First-principles data

Task: estimate the ωB97M-V//ωB97X-D3(BJ) result for gaseous CoCl2(PH3) (name: dichloro(phosphine)cobalt).
Answer: Co 3d component of the MO emptied upon vertical ionization 80 %, Cl 3p component of the MO emptied upon vertical ionization 16 % and hole-orbital RMS radius (vertical ionisation) 1.2 angstrom

Q: What does HSE06 (relaxed in HSE06) give for N on O's site in amorphous In-Zn oxide (In:Zn = 1:5) (mean over sites) (remark: a learned potential made the glass; not checked against measurements, and a related check on crystals missed)?
A: The U_eff is -0.28 eV.

Q: What does r2SCAN+rVV10 give for Al adatom on a free-standing 1H-MoS2 monolayer with two neighbouring V_S2 column vacancies, top and bottom S missing in each (where it lands)?
A: The atoms-in-molecules (AIM) charge on Al is 0.74 e, the Hirshfeld moment on Al is 0.03 μ_B, the total magnetisation is 1 μ_B, the r_min(Al–S) is 2.64 angstrom and the r_min(Al–Mo) is 2.96 angstrom.

Task: estimate the transition-state theory on r2SCAN+rVV10 result for the reaction [C5H7O2]* + Mo(cht)(CO)3 → [C5H7O2]Mo(cht)(CO)2* + CO (Mo(cht)(CO)3 = tricarbonyl(cycloheptatriene)molybdenum) at a full inhibitor layer of acetylacetone (enol) (bound by Hacac + OH* → C5H7O2* + H2O; 3.6 per nm²) on amorphous Al2O3 with 7.2 OH/nm² (1.11 nm² cell, gas at 10 Pa) (remark: not checked against measurements; one patch of a glass that a learned potential made; the separated products may be too high; the slab has a lower form; with estimated vibrations).
Answer: activation energy from the local Arrhenius slope for gaseous product desorption at 250 °C 0.48 eV, log10 of the frequency factor for desorption of the gaseous product in s⁻¹ at 250 °C 14.4 and log10 of the desorption rate constant of the gaseous product in s⁻¹ at 250 °C 9.8